Calculations on GeSn5O6 (Cm) with MACE-MPA-0 (machine-learned potential) yield a volume per atom of 18.7 Å3/atom.
Experimentally, unstrained ZnS (sphalerite, F-43m) has a band gap of 3.6 eV. With HSE06@PBE, we obtain for 10H-ZnS (P63mc) (-1.6% biaxial strain in the (10-10) plane) a calculated energy band gap of 3.45 eV.
Calculations on HfTa2C3 (Immm) (-1.5% biaxial strain in the (001) plane) with LDA yield a distance from tantalum to the furthest atom in its first coordination sphere of 2.215 Å and an εzz (z normal to the (001) plane) of 0.875 %.
With HSE06, we obtain for a two-dimensional (2D) nanosheet of As (arsenic) (+3% uniaxial strain in its plane, at right angles to a shortest lattice vector) a calculated lowest direct band-gap energy E_dir of 1.047 eV.